Simulation summary

PBE run on WTe2, sheet, -3% uniaxial strain along a shortest lattice vector finished: hole eff. mass (directional harmonic avg.) = 0.435 m_0, E(ε) − E(0) = 9.911 meV atom⁻¹, 2D uniaxial stress σ (positive in tension) = -3.024 N/m